First-principles data

r2SCAN+U run on MgNiSiO4 in Pnma, for T = 300 K finished: frequency below which heat is carried in 100 nm grains (50%) = 119 cm-1, frequency below which heat is carried in 100 nm grains (90%) = 258 cm-1
r2SCAN run on Y3AlO6 in Cmc21, for T = 300 K finished: frequency below which heat is carried in 100 nm grains (50%) = 83 cm-1, frequency below which heat is carried in 100 nm grains (90%) = 277 cm-1
r2SCAN run on Ca2NbWN5 in Cmc21, for T = 600 K finished: frequency below which heat is carried in 100 nm grains (50%) = 85 cm-1, frequency below which heat is carried in 100 nm grains (90%) = 282 cm-1
r2SCAN run on Ca2B2O5 in P21/c, for T = 300 K finished: frequency below which heat is carried in 100 nm grains (50%) = 84 cm-1, frequency below which heat is carried in 100 nm grains (90%) = 209 cm-1
r2SCAN+rVV10 run on MnPS3 in C2/m, for T = 600 K finished: frequency below which heat is carried in 100 nm grains (50%) = 52 cm-1, frequency below which heat is carried in 100 nm grains (90%) = 109 cm-1
r2SCAN+rVV10 run on BaPdS2 in Cmcm, for T = 600 K finished: frequency below which heat is carried in 100 nm grains (50%) = 66 cm-1, frequency below which heat is carried in 100 nm grains (90%) = 162 cm-1
r2SCAN+U run on Fe2TiO5 in Cmcm, at 300 K finished: frequency below which heat is carried in 100 nm grains (50%) = 100 cm-1, frequency below which heat is carried in 100 nm grains (90%) = 292 cm-1
r2SCAN run on Ruddlesden-Popper SrLa2Al2O7 in I4/mmm, at 300 K finished: frequency below which heat is carried in 100 nm grains (50%) = 133 cm-1, frequency below which heat is carried in 100 nm grains (90%) = 448 cm-1